Calculated properties

With r2SCAN+rVV10, we obtain for GaSe2Zn (Pnnm, No. 58) a density of 5.05 g/cm³, an energy above competing phases of 80 meV/atom and a cohesive energy of 3.20 eV/atom.
With DFT-r2SCAN, we obtain for BiO6OsTc (P-31c, No. 163) a density of 8.38 g/cm³, an energy above competing phases of 37 meV/atom and a cohesive energy of 5.09 eV/atom.
Calculations on O4OsRb (I41/amd, No. 141) with DFT-r2SCAN yield a density of 4.83 g/cm³ and a cohesive energy of 4.74 eV/atom.
With r2SCAN+rVV10, we obtain for CaPb2SnPo2Te2 (Pmmm) a density of 7.56 g/cm³, an energy above competing phases of 27 meV/atom, a cohesive energy of 3.42 eV/atom and a states at Fermi level of 0.00 per eV per atom.
Calculations on Sn5Te4 (P3m1, No. 156) with r2SCAN+rVV10 yield a density of 6.34 g/cm³, an energy above competing phases of 12 meV/atom, a cohesive energy of 3.28 eV/atom and a states at Fermi level of 0.03 per eV per atom.
With r2SCAN+rVV10, we obtain for GaAt3 (C2/m) a density of 6.66 g/cm³.
Calculations on As2Ru2Sr (I4/mmm, No. 139) with DFT-r2SCAN yield a density of 7.34 g/cm³, a cohesive energy of 4.79 eV/atom and a states at Fermi level of 0.325 per eV per atom.
With DFT-r2SCAN, we obtain for GaRuO3 (P-1) a density of 7.11 g/cm³, an energy above competing phases of 143 meV/atom and a cohesive energy of 4.97 eV/atom.
With DFT-r2SCAN, we obtain for NiB3 (C2/m) a density of 4.96 g/cm³, an energy above competing phases of 378 meV/atom, a cohesive energy of 5.55 eV/atom and a states at Fermi level of 0.29 per eV per atom.
With DFT-r2SCAN, we obtain for MoNbO2 (P21, No. 4) a density of 7.24 g/cm³, an energy above competing phases of 113 meV/atom, a cohesive energy of 6.42 eV/atom and a states at Fermi level of 0.24 per eV per atom.
With r2SCAN+rVV10, we obtain for InAlSnO5 (P-1) a density of 5.80 g/cm³, an energy above competing phases of 90 meV/atom and a cohesive energy of 5.30 eV/atom.
With r2SCAN+U, we obtain for VB2O4 (P21) a density of 3.90 g/cm³ and an energy above competing phases of 65 meV/atom.
Calculations on Hf2NiO5 (P-1, No. 2) with r2SCAN+U yield a density of 8.84 g/cm³ and an energy above competing phases of 61 meV/atom.
Calculations on F2NRu (P2/m, No. 10) with r2SCAN+rVV10 yield a density of 5.30 g/cm³, an energy above competing phases of 1 meV/atom, a cohesive energy of 4.57 eV/atom and a states at Fermi level of 0.31 per eV per atom.
With r2SCAN+U, we obtain for BaNaO14OsTi5 (R3m, No. 160) a density of 5.44 g/cm³ and an energy above competing phases of 84 meV/atom.
With r2SCAN+rVV10, we obtain for Au2Co2Se5 (C2/m, No. 12) a density of 8.09 g/cm³, an energy above competing phases of 115 meV/atom, a cohesive energy of 3.60 eV/atom and a states at Fermi level of 0.42 per eV per atom.